We ran r2SCAN meta-GGA on rhombohedral Zn$_{5}$Se$_{4}$S in R3m and found that its V/N is 22 Å³/atom.

When orthorhombic Y$_{2}$Co$_{2}$Al in Immm (spin polarization neglected) is calculated with r2SCAN meta-GGA, the V/N is 18 Å³/atom.